DFT results

Pt2Ag [P-3m1], (10-11) surface, 13.6 Å film by rMS-RPBEl → electronic density of states near the Fermi level (within about 0.2 eV) 1.032 states/eV per atom
Ti₂Zr₂C₃ [C2/m] by vdW-DF3-opt1 → electronic density of states near the Fermi level (within about 0.2 eV) 0.448 states/eV per atom